Relaxed structures from a DFT study of Cr on Si's site at the Si core of the Frank partial of vacancy type in SiC (P63mc)

They can include metastable forms and reference structures, such as a clean host or a free molecule. Learned potentials proposed many of the starting structures, and made any amorphous part.

The defect in the perfect supercell (C384CrSi383, charge -1, net moment 3 μB), relaxed in r2SCAN:
768
Lattice="15.992 -20.1532 0 15.992 20.1532 0 0 0 12.3107" pbc="T T T"
C 15.999 -18.2 0
Si 17.764 -17.635 0
C 17.777 -15.731 0
Si 15.99 -15.128 0
C 10.661 -13.228 0
C 15.992 -13.229 0
C 21.323 -13.227 0
Si 14.216 -12.599 0
Si 19.545 -12.598 0
C 8.884 -10.702 0
C 14.215 -10.702 0
C 19.546 -10.701 0
Si 10.661 -10.078 0
Si 15.992 -10.08 0
Si 21.322 -10.079 0
C 10.661 -8.189 0
C 15.992 -8.189 0
C 21.323 -8.189 0
Si 7.107 -7.558 0
Si 12.438 -7.559 0
Si 17.769 -7.559 0
Si 23.099 -7.558 0
C 7.108 -5.664 0
C 12.438 -5.663 0
C 17.769 -5.664 0
C 23.099 -5.664 0
Si 5.33 -5.038 0
Si 10.661 -5.04 0
Si 15.992 -5.04 0
Si 21.323 -5.04 0
Si 26.654 -5.037 0
C 5.332 -3.151 0
C 10.663 -3.151 0
C 15.992 -3.151 0
C 21.321 -3.151 0
C 26.652 -3.15 0
Si 3.549 -2.517 0
Si 8.884 -2.52 0
Si 14.215 -2.52 0
Si 19.546 -2.52 0
Si 24.877 -2.518 0
C 3.554 -0.624 0
C 8.888 -0.625 0
C 14.216 -0.625 0
C 19.544 -0.625 0
C 24.872 -0.625 0
Si 5.326 -0.002 0
Si 10.662 -0.002 0
Si 15.992 -0.002 0
Si 21.322 -0.002 0
Si 26.656 -0.004 -0.001
C 5.333 1.888 0
C 10.663 1.887 0
C 15.992 1.887 0
C 21.322 1.887 0
C 26.653 1.887 0
Si 7.106 2.517 0
Si 12.439 2.518 0
Si 17.769 2.518 0
Si 23.101 2.517 0
Si 28.438 2.513 0
C 7.109 4.413 0
C 12.439 4.413 0
C 17.769 4.413 0
C 23.099 4.413 0
C 28.431 4.413 0
Si 5.33 5.035 0
Si 10.662 5.037 0
Si 15.992 5.037 0
Si 21.324 5.037 0
Si 26.657 5.034 0
C 10.662 6.925 0
C 15.992 6.925 0
C 21.322 6.926 0
Si 8.884 7.556 0
Si 14.215 7.557 0
Si 19.546 7.557 0
Si 24.877 7.556 0
C 8.884 9.451 0
C 14.215 9.451 0
C 19.546 9.451 0
Si 10.661 10.075 0
Si 15.992 10.077 0
Si 21.323 10.076 0
C 10.661 11.963 0
C 15.992 11.964 0
C 21.323 11.963 0
Si 12.438 12.596 0
Si 17.767 12.6 0
C 12.437 14.488 0
C 17.768 14.493 0
Si 15.992 15.133 0
C 15.995 17.028 0
Si 14.196 17.638 -0.001
Cr 16.013 20.092 0.002
Si 15.115 -17.647 1.533
C 15.099 -15.735 1.546
Si 13.329 -15.119 1.54
Si 18.658 -15.117 1.538
C 13.325 -13.226 1.539
C 18.659 -13.225 1.54
Si 11.55 -12.597 1.538
Si 16.88 -12.599 1.538
C 11.549 -10.701 1.539
C 16.881 -10.702 1.538
C 22.211 -10.702 1.539
Si 7.996 -10.078 1.539
Si 13.327 -10.079 1.538
Si 18.657 -10.079 1.539
C 7.996 -8.189 1.539
C 13.326 -8.189 1.539
C 18.657 -8.189 1.539
C 23.988 -8.19 1.539
Si 9.773 -7.558 1.539
Si 15.103 -7.559 1.538
Si 20.434 -7.559 1.539
Si 25.765 -7.558 1.538
C 9.774 -5.664 1.539
C 15.104 -5.664 1.539
C 20.434 -5.664 1.538
C 25.764 -5.664 1.538
Si 7.996 -5.039 1.539
Si 13.327 -5.04 1.539
Si 18.657 -5.04 1.538
Si 23.988 -5.039 1.538
C 2.672 -3.158 1.541
C 7.998 -3.151 1.539
C 13.327 -3.151 1.539
C 18.657 -3.151 1.538
C 23.986 -3.151 1.539
C 29.313 -3.161 1.544
Si 6.218 -2.519 1.539
Si 11.55 -2.52 1.539
Si 16.881 -2.52 1.538
Si 22.211 -2.52 1.538
Si 27.541 -2.516 1.541
C 6.224 -0.625 1.539
C 11.552 -0.625 1.538
C 16.88 -0.625 1.538
C 22.208 -0.625 1.539
Si 7.997 -0.002 1.538
Si 13.327 -0.002 1.538
Si 18.657 -0.001 1.538
Si 23.987 -0.002 1.539
Si 29.32 -0.007 1.538
C 2.671 1.889 1.542
C 7.999 1.888 1.539
C 13.328 1.887 1.538
C 18.657 1.887 1.538
C 23.987 1.887 1.539
C 29.319 1.887 1.541
Si 4.441 2.516 1.54
Si 9.773 2.518 1.539
Si 15.104 2.518 1.538
Si 20.435 2.518 1.538
Si 25.768 2.516 1.538
C 4.445 4.414 1.54
C 9.774 4.413 1.539
C 15.104 4.413 1.538
C 20.434 4.413 1.538
C 25.764 4.413 1.538
Si 7.996 5.036 1.539
Si 13.327 5.037 1.538
Si 18.658 5.037 1.538
Si 23.99 5.036 1.538
C 7.997 6.926 1.539
C 13.327 6.925 1.538
C 18.657 6.926 1.538
C 23.988 6.926 1.539
Si 6.218 7.556 1.539
Si 11.55 7.557 1.539
Si 16.881 7.558 1.538
Si 22.212 7.557 1.539
C 11.55 9.451 1.539
C 16.88 9.451 1.538
C 22.211 9.451 1.539
Si 7.996 10.075 1.539
Si 13.327 10.077 1.539
Si 18.657 10.077 1.538
C 13.327 11.963 1.539
C 18.657 11.964 1.538
Si 15.104 12.599 1.537
Si 20.434 12.596 1.539
C 15.103 14.492 1.537
C 20.436 14.488 1.539
Si 13.325 15.114 1.541
Si 18.658 15.116 1.539
C 27.525 -0.623 1.55
Si 2.668 -0.004 1.556
Si 16.887 17.644 1.564
C 0.949 -0.663 1.675
C 15.993 -18.264 3.086
Si 17.766 -17.638 3.076
C 17.769 -15.738 3.077
Si 15.989 -15.118 3.077
C 10.66 -13.227 3.077
C 15.993 -13.225 3.079
C 21.324 -13.227 3.078
Si 14.215 -12.598 3.077
Si 19.545 -12.597 3.078
C 8.884 -10.702 3.078
C 14.215 -10.701 3.078
C 19.546 -10.701 3.078
Si 10.661 -10.078 3.077
Si 15.992 -10.079 3.077
Si 21.322 -10.079 3.078
C 10.661 -8.189 3.078
C 15.992 -8.189 3.077
C 21.322 -8.189 3.077
Si 7.107 -7.558 3.078
Si 12.438 -7.559 3.077
Si 17.769 -7.559 3.077
Si 23.099 -7.558 3.077
C 7.109 -5.664 3.078
C 12.439 -5.664 3.078
C 17.769 -5.664 3.077
C 23.098 -5.664 3.077
Si 5.33 -5.038 3.078
Si 10.661 -5.04 3.078
Si 15.992 -5.04 3.077
Si 21.323 -5.04 3.077
Si 26.653 -5.039 3.078
C 5.334 -3.152 3.079
C 10.663 -3.151 3.078
C 15.992 -3.151 3.077
C 21.321 -3.151 3.077
C 26.649 -3.153 3.079
Si 3.555 -2.515 3.078
Si 8.885 -2.52 3.078
Si 14.215 -2.52 3.077
Si 19.546 -2.52 3.077
Si 24.875 -2.519 3.078
C 3.578 -0.624 3.09
C 8.888 -0.625 3.077
C 14.216 -0.625 3.077
C 19.544 -0.625 3.077
C 24.867 -0.625 3.081
C 30.205 -0.629 3.085
Si 0.007 -0.004 3.089
Si 5.34 -0.001 3.083
Si 10.662 -0.002 3.077
Si 15.992 -0.002 3.077
Si 21.322 -0.002 3.077
Si 26.647 -0.002 3.08
C 5.337 1.889 3.079
C 10.664 1.887 3.077
C 15.992 1.887 3.077
C 21.321 1.887 3.077
C 26.65 1.888 3.079
Si 7.109 2.518 3.078
Si 12.439 2.518 3.077
Si 17.769 2.518 3.077
Si 23.1 2.518 3.077
Si 28.433 2.516 3.075
C 7.11 4.414 3.078
C 12.439 4.413 3.077
C 17.769 4.413 3.077
C 23.099 4.413 3.077
C 28.428 4.414 3.079
Si 5.33 5.035 3.078
Si 10.662 5.037 3.077
Si 15.992 5.037 3.077
Si 21.323 5.037 3.077
Si 26.654 5.035 3.078
C 10.662 6.925 3.077
C 15.992 6.925 3.077
C 21.322 6.926 3.077
Si 8.884 7.556 3.077
Si 14.215 7.557 3.077
Si 19.546 7.557 3.077
Si 24.877 7.556 3.077
C 8.884 9.451 3.077
C 14.215 9.45 3.077
C 19.546 9.452 3.077
Si 10.661 10.075 3.077
Si 15.992 10.077 3.077
Si 21.322 10.076 3.078
C 10.66 11.962 3.077
C 15.991 11.963 3.077
C 21.323 11.964 3.078
Si 12.438 12.595 3.078
Si 17.768 12.597 3.078
C 12.435 14.485 3.079
C 17.768 14.489 3.078
Si 15.989 15.114 3.081
C 15.986 16.991 3.087
Si 14.214 17.633 3.078
Si 15.105 -17.635 4.615
C 15.101 -15.737 4.618
Si 13.326 -15.118 4.616
Si 18.655 -15.119 4.615
C 13.326 -13.227 4.616
C 18.658 -13.227 4.617
Si 11.55 -12.598 4.616
Si 16.88 -12.597 4.616
C 11.549 -10.701 4.616
C 16.881 -10.701 4.617
C 22.211 -10.702 4.616
Si 7.996 -10.078 4.616
Si 13.327 -10.079 4.616
Si 18.657 -10.079 4.617
C 7.996 -8.189 4.617
C 13.326 -8.189 4.616
C 18.657 -8.189 4.616
C 23.987 -8.19 4.616
Si 9.773 -7.558 4.616
Si 15.103 -7.559 4.616
Si 20.434 -7.558 4.616
Si 25.764 -7.558 4.616
C 9.774 -5.664 4.617
C 15.104 -5.664 4.616
C 20.433 -5.664 4.616
C 25.763 -5.665 4.616
Si 7.996 -5.039 4.617
Si 13.327 -5.04 4.616
Si 18.657 -5.04 4.616
Si 23.987 -5.04 4.616
C 7.999 -3.151 4.617
C 13.328 -3.151 4.616
C 18.656 -3.151 4.616
C 23.985 -3.152 4.617
C 29.314 -3.154 4.618
C 2.664 -3.149 4.617
Si 6.221 -2.519 4.617
Si 11.551 -2.52 4.616
Si 16.88 -2.52 4.616
Si 22.21 -2.52 4.617
Si 27.54 -2.519 4.617
C 0.884 -0.622 4.641
C 6.23 -0.625 4.62
C 11.553 -0.625 4.616
C 16.88 -0.625 4.616
C 22.206 -0.625 4.617
C 27.535 -0.625 4.618
Si 2.662 -0.005 4.619
Si 8.001 -0.002 4.618
Si 13.328 -0.002 4.616
Si 18.657 -0.001 4.616
Si 23.984 -0.001 4.617
Si 29.318 -0.004 4.615
C 2.667 1.887 4.617
C 8 1.888 4.617
C 13.328 1.887 4.616
C 18.657 1.887 4.616
C 23.985 1.888 4.617
C 29.317 1.888 4.617
Si 4.441 2.516 4.616
Si 9.774 2.518 4.617
Si 15.104 2.518 4.616
Si 20.434 2.518 4.616
Si 25.765 2.518 4.616
C 4.443 4.413 4.616
C 9.775 4.413 4.617
C 15.104 4.413 4.616
C 20.434 4.413 4.616
C 25.763 4.414 4.617
Si 7.996 5.036 4.617
Si 13.327 5.037 4.616
Si 18.658 5.037 4.616
Si 23.988 5.036 4.616
C 7.997 6.926 4.617
C 13.327 6.925 4.616
C 18.657 6.925 4.616
C 23.987 6.926 4.616
Si 6.219 7.556 4.616
Si 11.55 7.556 4.616
Si 16.881 7.557 4.616
Si 22.211 7.557 4.616
C 11.55 9.45 4.616
C 16.88 9.451 4.616
C 22.211 9.451 4.616
Si 7.996 10.075 4.616
Si 13.326 10.075 4.616
Si 18.657 10.076 4.616
C 13.326 11.961 4.617
C 18.657 11.963 4.617
Si 15.102 12.595 4.617
Si 20.433 12.597 4.616
C 15.1 14.484 4.618
C 20.434 14.49 4.617
Si 13.325 15.114 4.617
Si 18.655 15.118 4.616
Si 16.875 17.641 4.619
C 15.989 -18.262 6.155
Si 17.766 -17.638 6.155
C 17.768 -15.739 6.155
Si 15.99 -15.118 6.155
C 10.66 -13.227 6.155
C 15.992 -13.226 6.155
C 21.323 -13.228 6.155
Si 14.215 -12.598 6.155
Si 19.545 -12.598 6.155
C 8.884 -10.702 6.155
C 14.215 -10.701 6.155
C 19.546 -10.702 6.155
Si 10.661 -10.078 6.155
Si 15.992 -10.079 6.155
Si 21.322 -10.079 6.155
C 10.661 -8.189 6.155
C 15.992 -8.189 6.155
C 21.322 -8.19 6.155
Si 7.107 -7.557 6.155
Si 12.438 -7.559 6.155
Si 17.769 -7.559 6.155
Si 23.099 -7.559 6.155
C 7.108 -5.663 6.155
C 12.439 -5.664 6.155
C 17.769 -5.663 6.155
C 23.098 -5.664 6.155
Si 5.329 -5.037 6.155
Si 10.662 -5.04 6.155
Si 15.992 -5.04 6.155
Si 21.322 -5.04 6.155
Si 26.652 -5.039 6.155
C 5.332 -3.15 6.155
C 10.664 -3.151 6.155
C 15.992 -3.151 6.155
C 21.32 -3.151 6.155
C 26.649 -3.152 6.155
Si 3.552 -2.516 6.155
Si 8.886 -2.52 6.155
Si 14.215 -2.52 6.155
Si 19.545 -2.52 6.155
Si 24.875 -2.52 6.155
C 3.56 -0.624 6.156
C 8.892 -0.625 6.155
C 14.216 -0.625 6.155
C 19.543 -0.625 6.155
C 24.871 -0.625 6.155
C 30.202 -0.625 6.155
Si -0.001 0 6.156
Si 5.333 -0.002 6.155
Si 10.665 -0.002 6.155
Si 15.992 -0.002 6.155
Si 21.32 -0.001 6.155
Si 26.651 -0.002 6.155
C 5.334 1.888 6.155
C 10.665 1.887 6.155
C 15.992 1.887 6.155
C 21.321 1.888 6.155
C 26.65 1.888 6.155
Si 7.108 2.518 6.155
Si 12.44 2.518 6.155
Si 17.769 2.518 6.155
Si 23.099 2.518 6.155
Si 28.431 2.516 6.155
C 7.109 4.413 6.155
C 12.44 4.413 6.155
C 17.769 4.413 6.155
C 23.098 4.414 6.155
C 28.428 4.414 6.155
Si 5.329 5.035 6.155
Si 10.662 5.037 6.155
Si 15.993 5.037 6.155
Si 21.323 5.037 6.155
Si 26.654 5.036 6.155
C 10.662 6.925 6.155
C 15.992 6.925 6.155
C 21.322 6.926 6.155
Si 8.884 7.556 6.155
Si 14.215 7.556 6.155
Si 19.546 7.557 6.155
Si 24.877 7.556 6.155
C 14.215 9.45 6.155
C 8.884 9.451 6.155
C 19.545 9.451 6.155
Si 10.661 10.075 6.155
Si 15.992 10.075 6.155
Si 21.322 10.076 6.155
C 10.66 11.962 6.155
C 15.992 11.961 6.155
C 21.322 11.964 6.155
Si 12.437 12.595 6.155
Si 17.768 12.597 6.155
C 12.435 14.487 6.155
C 17.768 14.49 6.155
Si 15.989 15.115 6.155
C 15.988 16.999 6.155
Si 14.213 17.634 6.155
Si 15.105 -17.635 7.695
C 15.101 -15.737 7.692
Si 13.326 -15.118 7.694
Si 18.655 -15.119 7.695
C 13.326 -13.226 7.694
C 18.658 -13.227 7.694
Si 11.55 -12.597 7.694
Si 16.88 -12.597 7.694
C 11.549 -10.701 7.694
C 16.881 -10.701 7.694
C 22.211 -10.702 7.694
Si 7.996 -10.078 7.694
Si 13.327 -10.079 7.694
Si 18.657 -10.079 7.694
C 7.996 -8.189 7.694
C 13.326 -8.189 7.694
C 18.657 -8.189 7.694
C 23.987 -8.19 7.694
Si 9.773 -7.558 7.694
Si 15.104 -7.559 7.694
Si 20.434 -7.559 7.694
Si 25.764 -7.558 7.694
C 9.774 -5.664 7.694
C 15.104 -5.664 7.694
C 20.433 -5.664 7.694
C 25.763 -5.665 7.694
Si 7.996 -5.039 7.694
Si 13.327 -5.04 7.694
Si 18.657 -5.04 7.694
Si 23.987 -5.04 7.694
C 7.999 -3.151 7.694
C 13.328 -3.151 7.694
C 18.656 -3.151 7.694
C 23.984 -3.152 7.693
C 29.314 -3.154 7.692
C 2.664 -3.149 7.694
Si 6.221 -2.519 7.694
Si 11.551 -2.52 7.694
Si 16.88 -2.52 7.694
Si 22.21 -2.52 7.694
Si 27.54 -2.519 7.693
C 0.884 -0.622 7.671
C 6.23 -0.625 7.691
C 11.553 -0.625 7.695
C 16.88 -0.625 7.694
C 22.206 -0.625 7.693
C 27.535 -0.625 7.692
Si 2.661 -0.005 7.693
Si 8.001 -0.002 7.693
Si 13.328 -0.002 7.694
Si 18.657 -0.001 7.694
Si 23.984 -0.001 7.693
Si 29.317 -0.004 7.695
C 2.667 1.887 7.694
C 8 1.888 7.694
C 13.328 1.887 7.694
C 18.657 1.887 7.694
C 23.985 1.888 7.693
C 29.316 1.888 7.693
Si 4.441 2.516 7.694
Si 9.774 2.518 7.694
Si 15.104 2.518 7.694
Si 20.434 2.518 7.694
Si 25.765 2.518 7.694
C 4.443 4.413 7.694
C 9.775 4.413 7.694
C 15.104 4.413 7.694
C 20.434 4.413 7.694
C 25.763 4.414 7.693
Si 7.996 5.036 7.694
Si 13.327 5.037 7.694
Si 18.658 5.037 7.694
Si 23.988 5.036 7.694
C 7.997 6.926 7.694
C 13.327 6.925 7.694
C 18.657 6.925 7.694
C 23.987 6.926 7.694
Si 6.219 7.556 7.694
Si 11.55 7.556 7.694
Si 16.881 7.557 7.694
Si 22.211 7.557 7.694
C 11.55 9.45 7.694
C 16.88 9.451 7.694
C 22.211 9.451 7.694
Si 7.996 10.075 7.694
Si 13.326 10.075 7.694
Si 18.657 10.076 7.694
C 13.326 11.961 7.694
C 18.657 11.963 7.694
Si 15.102 12.595 7.693
Si 20.433 12.597 7.694
C 15.1 14.484 7.692
C 20.434 14.49 7.694
Si 13.325 15.114 7.693
Si 18.655 15.118 7.694
Si 16.875 17.641 7.692
C 15.993 -18.263 9.224
Si 17.766 -17.638 9.234
C 17.769 -15.738 9.233
Si 15.989 -15.118 9.234
C 10.66 -13.227 9.233
C 15.993 -13.225 9.232
C 21.324 -13.227 9.232
Si 14.215 -12.598 9.233
Si 19.545 -12.597 9.232
C 8.884 -10.702 9.233
C 14.215 -10.701 9.233
C 19.546 -10.701 9.232
Si 10.661 -10.078 9.233
Si 15.992 -10.079 9.233
Si 21.322 -10.079 9.233
C 10.661 -8.189 9.233
C 15.992 -8.189 9.233
C 21.322 -8.189 9.233
Si 7.107 -7.558 9.233
Si 12.438 -7.559 9.233
Si 17.769 -7.559 9.233
Si 23.099 -7.558 9.233
C 7.109 -5.664 9.232
C 12.439 -5.664 9.233
C 17.769 -5.664 9.233
C 23.098 -5.664 9.233
Si 5.33 -5.038 9.233
Si 10.661 -5.04 9.233
Si 15.992 -5.04 9.233
Si 21.323 -5.04 9.233
Si 26.653 -5.039 9.232
C 5.334 -3.152 9.232
C 10.663 -3.151 9.233
C 15.992 -3.151 9.233
C 21.321 -3.151 9.233
C 26.649 -3.153 9.231
Si 3.555 -2.515 9.232
Si 8.885 -2.52 9.233
Si 14.215 -2.52 9.233
Si 19.545 -2.52 9.233
Si 24.875 -2.519 9.232
C 3.577 -0.624 9.222
C 8.888 -0.625 9.233
C 14.216 -0.625 9.233
C 19.544 -0.625 9.233
C 24.867 -0.625 9.229
C 30.204 -0.629 9.225
Si 0.006 -0.004 9.223
Si 5.339 -0.001 9.228
Si 10.662 -0.002 9.233
Si 15.992 -0.002 9.233
Si 21.322 -0.002 9.233
Si 26.646 -0.002 9.23
C 5.336 1.889 9.232
C 10.664 1.887 9.233
C 15.992 1.887 9.233
C 21.321 1.887 9.233
C 26.65 1.888 9.231
Si 7.108 2.518 9.232
Si 12.439 2.518 9.233
Si 17.769 2.518 9.233
Si 23.1 2.518 9.233
Si 28.433 2.515 9.236
C 7.11 4.414 9.232
C 12.439 4.413 9.233
C 17.769 4.413 9.233
C 23.099 4.413 9.233
C 28.428 4.414 9.232
Si 5.33 5.035 9.233
Si 10.662 5.037 9.233
Si 15.992 5.037 9.233
Si 21.323 5.037 9.233
Si 26.654 5.035 9.233
C 10.662 6.925 9.233
C 15.992 6.925 9.233
C 21.322 6.926 9.233
Si 8.884 7.556 9.233
Si 14.215 7.557 9.233
Si 19.546 7.557 9.233
Si 24.877 7.556 9.233
C 8.884 9.451 9.233
C 14.215 9.45 9.233
C 19.546 9.452 9.233
Si 10.661 10.075 9.233
Si 15.992 10.077 9.233
Si 21.322 10.076 9.233
C 10.66 11.962 9.233
C 15.991 11.963 9.233
C 21.323 11.964 9.232
Si 12.438 12.595 9.232
Si 17.768 12.597 9.233
C 12.435 14.485 9.231
C 17.768 14.489 9.232
Si 15.989 15.114 9.23
C 15.986 16.991 9.224
Si 14.214 17.633 9.232
C 0.946 -0.661 10.639
Si 16.887 17.644 10.747
Si 15.115 -17.648 10.778
C 15.099 -15.735 10.764
Si 13.329 -15.119 10.77
Si 18.658 -15.117 10.772
C 13.325 -13.226 10.771
C 18.659 -13.225 10.771
Si 11.55 -12.597 10.772
Si 16.88 -12.599 10.772
C 11.549 -10.701 10.772
C 16.881 -10.702 10.772
C 22.211 -10.702 10.771
Si 7.996 -10.078 10.772
Si 13.327 -10.079 10.772
Si 18.657 -10.079 10.771
C 7.996 -8.19 10.772
C 13.326 -8.189 10.772
C 18.657 -8.189 10.772
C 23.988 -8.19 10.772
Si 9.773 -7.558 10.772
Si 15.103 -7.559 10.772
Si 20.434 -7.559 10.772
Si 25.765 -7.557 10.772
C 9.773 -5.663 10.772
C 15.104 -5.664 10.772
C 20.434 -5.664 10.772
C 25.764 -5.664 10.772
Si 7.996 -5.039 10.772
Si 13.327 -5.04 10.772
Si 18.657 -5.04 10.772
Si 23.988 -5.039 10.772
C 2.671 -3.157 10.77
C 7.998 -3.151 10.772
C 13.327 -3.151 10.772
C 18.657 -3.151 10.772
C 23.986 -3.151 10.771
C 29.312 -3.161 10.766
Si 6.218 -2.519 10.772
Si 11.55 -2.52 10.772
Si 16.881 -2.52 10.772
Si 22.211 -2.52 10.772
Si 27.541 -2.516 10.769
C 6.223 -0.625 10.772
C 11.552 -0.625 10.772
C 16.88 -0.625 10.772
C 22.208 -0.625 10.771
C 27.525 -0.623 10.759
Si 2.667 -0.004 10.756
Si 7.996 -0.002 10.772
Si 13.327 -0.002 10.772
Si 18.657 -0.001 10.772
Si 23.987 -0.002 10.771
Si 29.32 -0.006 10.772
C 2.671 1.89 10.769
C 7.999 1.888 10.772
C 13.328 1.887 10.772
C 18.657 1.887 10.772
C 23.987 1.887 10.771
C 29.318 1.887 10.769
Si 4.441 2.516 10.771
Si 9.773 2.518 10.772
Si 15.104 2.518 10.772
Si 20.435 2.518 10.772
Si 25.768 2.516 10.772
C 4.445 4.414 10.771
C 9.774 4.413 10.772
C 15.104 4.413 10.772
C 20.434 4.413 10.772
C 25.764 4.413 10.772
Si 7.996 5.036 10.772
Si 13.327 5.037 10.772
Si 18.658 5.037 10.772
Si 23.99 5.036 10.772
C 7.997 6.926 10.772
C 13.327 6.925 10.772
C 18.657 6.926 10.772
C 23.988 6.926 10.772
Si 6.218 7.556 10.772
Si 11.55 7.557 10.772
Si 16.881 7.557 10.772
Si 22.212 7.557 10.772
C 11.55 9.451 10.772
C 16.88 9.451 10.772
C 22.211 9.451 10.771
Si 7.996 10.075 10.772
Si 13.327 10.077 10.772
Si 18.657 10.077 10.772
C 13.327 11.963 10.772
C 18.657 11.964 10.772
Si 15.104 12.599 10.773
Si 20.434 12.596 10.772
C 15.103 14.492 10.773
C 20.436 14.488 10.771
Si 13.325 15.114 10.769
Si 18.658 15.116 10.771
C 30.098 -0.661 12.309
